Calculations on the dissociation of adsorbed Ti(C₆H₆)₂ into adsorbed Ti(C₆H₆) and C₆H₆ on Si-terminated C49 TiSi₂(021) (lattice parameters a < c < b) with RPBE//rev-vdW-DF2 (remark: this method puts whole depositions too far uphill) yield a reaction energy (each species adsorbed separately) of -1.99 eV. Calculations on an O atom (bonded to 2 In, 1 Ga and 1 Zn; 3.30 Å from the defect) at an O vacancy holding one H (charge +1; as H on metal; the missing O was bonded to 1 In and 2 Zn; nearest metals Zn at 1.9 Å, Zn at 1.9 Å, In at 2.8 Å, Ga at 3.2 Å and Ga at 3.4 Å) in In-Ga-Zn oxide (amorphous, 1:1:2 metal atomic ratio) with LAK on r2SCAN geometries (remark: such values missed their lab check; a learned potential made the glass) yield a quadrupole coupling C_Q of ¹⁷O of -2.35 MHz. Calculations on a lone Mg adatom on stepped Al(111) at the B step (triangular microfacet) with transition-state theory on PBEsol with r2SCAN+rVV10's prefactor (remark: the same calculation in r2SCAN+rVV10 missed its lab check on barriers) yield a rate per path of descending the step by a hop (25 °C) of 2.9e+09 s⁻¹, a rate per path of descending the step by a hop (100 °C) of 1.1e+10 s⁻¹ and a rate per path of descending the step by a hop (250 °C) of 4.6e+10 s⁻¹. With ωB97M-V/SMD//B3LYP-D4, we obtain for H₃O⁺-promoted hydrolysis of the Si–H bond of Si(OH)₃-H in aqueous acid (explicit solvation by 3 further H2O, 1 mol dm⁻³ etchant, by an associative mechanism) (remark: this method missed its lab check; a structure keeps a stray imaginary mode; probably too high, as the hydronium must stay beside the bond) an electronic energy of the second transition state relative to the separated reactants (H transfer) of 2.4 kJ/mol and an electronic energy of the product complex relative to the separated reactants of -89.1 kJ/mol. Calculations on the gas-phase protolysis WH2Cp2 + PH3 → WH(PH2)Cp2 + H2 with ωB97M-V//ωB97X-D3(BJ) (remark: this method missed its lab check on transition metals' reaction enthalpies) yield a reaction enthalpy at 298 K of 2.8 kJ/mol, a Gibbs energy of reaction at 100 °C and 1 bar of 12.9 kJ/mol, a Gibbs energy of reaction at 200 °C and 1 bar of 15.3 kJ/mol, a Gibbs energy of reaction at 300 °C and 1 bar of 17.4 kJ/mol and a Gibbs energy of reaction at 400 °C and 1 bar of 19.3 kJ/mol. Calculations on thermal atomic layer deposition of NiSi on the Ni/Si-terminated NiSi(010) surface (axes b < a < c) using NiCl₂, followed by SiCl₄ and then H₂ (doses: 10 Pa for 2 s then 100 Pa for 10 s then 100 Pa for 10 s, with 5 s purges) with a mean-field microkinetic model on RPBE//rev-vdW-DF2 (worse than guessing on published processes) (remark: this model missed its lab check; growth may be false or begin too cold, as the functionals may put it too far downhill; growth from the precursor alone may be false; saturation is unsure, as dense layers rebuild the surface; self-limited growth, off the film's composition) yield a net Ni growth per cycle (100 °C) of 0.22 atoms/nm², a net Si growth per cycle (100 °C) of 0.00 atoms/nm², a net Ni growth per cycle (300 °C) of 0.23 atoms/nm², a net Si growth per cycle (300 °C) of 0.00 atoms/nm², a net Ni growth per cycle (400 °C) of 2.1 atoms/nm² and a net Si growth per cycle (400 °C) of 0.00 atoms/nm². Calculations on a Ga atom (neighbours O at 1.84, 1.84, 1.90 and 2.00 Å; nearest metal Zn at 2.80 Å; 2.71 Å from the defect) at an O vacancy (charge +1; the missing O was bonded to 2 Ga and 1 Zn; nearest metals Ga at 1.9 Å, Zn at 2.2 Å, Ga at 2.7 Å, Ga at 3.1 Å and Ga at 3.3 Å) in amorphous oxide of Ga and Zn in the atomic ratio 2:1 with HSE06 on r2SCAN geometries (remark: a learned potential made the glass; this form is never the stable one in HSE06) yield a net s spin on the atom (in its PAW sphere) of 0.001 electrons, a net p spin on the atom (in its PAW sphere) of -0.001 electrons and a net d spin on the atom (in its PAW sphere) of 0.000 electrons. Calculations on an O atom (neighbours Zn at 2.04 Å (which has 4 O), In at 2.11 Å (5 O), In at 2.19 Å (5 O), In at 2.33 Å (6 O)) in amorphous oxide of In and Zn in the atomic ratio 1:2 (pristine, quenched model 2, 1 eV broadening, energies calibrated against the measured ZnO peak) with r2SCAN with a full core hole (remark: not checked against measurements; a learned potential made the glass) yield a peak cross-section of the O K-edge absorption (1st of 2 peaks) of 1.01 Mb and a peak cross-section of the O K-edge absorption (2nd of 2 peaks) of 0.74 Mb. With rev-vdW-DF2, we obtain for atomic S on the N-terminated ε-TaN(10-11) surface (1.2 S atoms/nm², most stable site) a height of S above the clean surface's top atoms of 0.95 Å, a distance from S to the nearest Ta of 2.43 Å, a distance from S to the nearest N of 2.83 Å and a Bader charge of S of -0.94 e. Calculations on a N_O-Zr_Si pair in α-quartz SiO₂ [P3₂21] (charge +2, spin 1/2, about C1 symmetry, nucleus: Si with 3 O at 1.58 to 1.69 Å and 1 N at 1.79 Å, 1.79 Å from the atom with the most spin) with r2SCAN on HSE06 geometries yield a net spin on the atom (in its Voronoi cell) of 0.007 electrons. Calculations on F on O's site in MgZnO2 [Pmc21] (an ordered alloy, on the 2a site with 2 Mg + 2 Zn neighbours at a mean 1.98 Å) with HSE06 + a hydrogenic model with r2SCAN's band mass (remark: the host's gap may be too narrow; this method missed its lab check) yield a transition level above valence band (+1/0) of 3.78 eV and a transition level below conduction band (+1/0) of 0.08 eV. Calculations on a Ga atom (bonded to 4 O; 3.86 Å from the defect) at interstitial H (charge -1; as H on metal; nearest metals Ga at 1.6 Å, Zn at 2.0 Å, Ga at 3.1 Å, Zn at 3.1 Å and Zn at 3.2 Å) in amorphous oxide of Ga and Zn in the atomic ratio 5:1 with LAK on r2SCAN geometries (remark: such values missed their lab check; a learned potential made the glass; usually not the lowest form at this charge; includes a lasting rearrangement of the glass) yield a quadrupole coupling C_Q of ⁷¹Ga of 22.8 MHz. Calculations on the combined attack of H₃PO₄(aq) and H₃O⁺(aq) that cleaves the Si–N bond in silicon nitride modeled as the cluster Si(NHSiH₃)₂(NH₂)-NHSiH₃ (associative route in 1 M pre-associated etchant with 3 extra explicit solvent waters, an alternative to the lowest-lying route located) with LC-ωPBE-D3(BJ)/SMD//B3LYP-D4 (remark: this method missed its lab check; rough, as a constrained structure stands in for a saddle; ωB97M-V's Si-N barriers are far below those from measured etch rates) yield a Gibbs energy barrier at 25 °C (largest rise from the reactants or any minimum reached first) of 48.9 kJ/mol. With rev-vdW-DF2, we obtain for the reaction Ti(CH3)2Cp2* → Ti(cyclo[CCHCHCHCH])(CH3)2(Cp)* + H* on N/Ti-terminated TiN(100) a C-H distance in the transition state (breaking bond) of 1.43 Å, a magnitude of the transition state's imaginary frequency (rigid slab) of 1184 cm-1, a net Bader charge on the adsorbate in the transition state of -0.34 e and a zero-point correction to the forward barrier of -0.14 eV. Calculations on an Au_Si-Ge_Si pair in Si (charge 0, spin 3/2, about C3v symmetry, nucleus: Si with 3 Si at 2.34 Å and 1 Au at 2.42 Å, 2.42 Å from the atom with the most spin, mean of 3 alike) with r2SCAN on HSE06 geometries (remark: the ground state is unsure; the isotropic part lacks core polarization) yield an isotropic ²⁹Si hyperfine coupling a of -35.4 MHz and an axial ²⁹Si hyperfine coupling b (A∥ = a + 2b) of -10.7 MHz. Calculations on O–P bond cleavage in adsorbed PO on Pt(111), leaving O* and P* with r2SCAN+rVV10//rev-vdW-DF2 (remark: not checked against measurements) yield a reaction energy (each species adsorbed separately) of 1.00 eV. With transition-state theory with Eckart tunneling on ωB97M-V//ωB97X-D3(BJ), we obtain for the ScBr₂ + GeH₃Br abstraction channel of the gas-phase ScBr₃ + GeH₃ reaction (remark: not checked against measurements; in ωB97M-V at 300 °C it's limited by the products' separation, so only an upper bound; a lower saddle may exist; overstated, as the saddle lies below the reactants) a log10 of the rate constant in cm³ molecule⁻¹ s⁻¹ (100 °C, high-pressure limit) of -18.3, a log10 of the rate constant in cm³ molecule⁻¹ s⁻¹ (200 °C, high-pressure limit) of -16.5, a log10 of the rate constant in cm³ molecule⁻¹ s⁻¹ (300 °C, high-pressure limit) of -15.2 and a log10 of the rate constant in cm³ molecule⁻¹ s⁻¹ (400 °C, high-pressure limit) of -14.4. With r2SCAN molecular dynamics, we obtain for one impact of a neutral 25 eV Ar atom on initially bare W(110), after adding 14.2 F per nm² (incident along the normal, aimed at a point 0.1 Å from the highest atom, which is F, on a line that passes 0.08 Å from F 1.6 Å above the top and 1.37 Å from W at the top, slab at 0 K) (remark: one trajectory, not a mean) a greatest depth of the Ar (below the host's highest atom, negative above it) of -2.31 Å, a closest approach of the projectile to any F atom of 1.52 Å, a closest approach of the projectile to any W atom of 2.82 Å, a greatest recoil energy of any of the slab's W atoms of 7.25 eV and a greatest recoil energy of any of the slab's F atoms of 9.29 eV. With PBEsol on HSE06 geometries, we obtain for a Nb_Hf-V_O pair in baddeleyite-type HfO₂ (charge +2, spin 1/2, on the O site with 3 Hf at a mean 2.08 Å, about C1 symmetry, nucleus: O with 3 Hf at 2.17 to 2.24 Å and 1 Nb at 2.18 Å, 2.18 Å from the atom with the most spin) an isotropic ¹⁷O hyperfine coupling a of -6.20 MHz, an axial ¹⁷O hyperfine coupling b (A∥ = a + 2b) of -2.13 MHz, a quadrupole coupling eQVzz/h of ¹⁷O of 0.66 MHz and a net spin on the atom (in its Voronoi cell) of 0.017 electrons. With RPBE on r2SCAN geometries, we obtain for Ta diffusion via vacancies in NbB₂ [P6/mmm] (occupying the Nb lattice site, associated with a missing Nb atom) (remark: not checked against measurements; activation energies built on it missed their lab check) a migration barrier (within the (001) plane) of 6.10 eV, a upper bound on the migration barrier (in all three dimensions) of 8.12 eV and a top of the highest hop in which the guest moves (above the lowest guest-vacancy pair) of 6.10 eV. With rev-vdW-DF2, we obtain for the reaction Mo(N(CH3)2)4* → Mo(N(CH3)2)3* + N(CH3)2* on Mo(321) precovered with 3.0 N(CH3)2 per nm² (simulation cell of 1.67 nm² in the surface plane) a Mo-N distance in the transition state (breaking bond) of 2.74 Å, a magnitude of the transition state's imaginary frequency (rigid slab) of 207 cm-1, a net Bader charge on the adsorbate in the transition state of -1.01 e and a zero-point correction to the forward barrier of -0.02 eV. Calculations on a Ga atom (bonded to 4 O at 1.85 to 1.87 Å; 3.8 Å from the defect's centre; 1.8 Å into the amorphous InGaZn4O7 from the interface) at an O vacancy with added 2 H (charge +4; 2.0 Å into the amorphous InGaZn4O7 from the interface) in a stack of amorphous HfO₂ film on amorphous InGaZn₄O₇ with r2SCAN ΔSCF on HSE06 geometries (remark: atoms' shifts narrowly missed their lab check; one small model of the interface; includes a wider rearrangement of the stack; the passivant doesn't stay bonded at the defect) yield a core-level Ga 2p binding-energy shift (relative to the same atom without the defect) of 1.00 eV. With ωB97M-V//ωB97X-D3(BJ), we obtain for the gas-phase ligand exchange Ti(CH3)2Cp2 + AlCl3 → Ti(CH3)2CpCl + AlCpCl2 (remark: not checked against measurements; a lower saddle may exist) a transition-state enthalpy at 298 K (relative to the separated reactants, singlet path, step 2 of 2) of 18.5 kJ/mol. With PBE0-D3(BJ)//ωB97X-D3(BJ), we obtain for the vapor-phase ligand metathesis of GaH₂(CH₃) with SiH₄ giving GaH₃ and SiH₃CH₃ (remark: not checked against measurements) an activation enthalpy at 298 K (from separated reactants, singlet path) of 97.3 kJ/mol.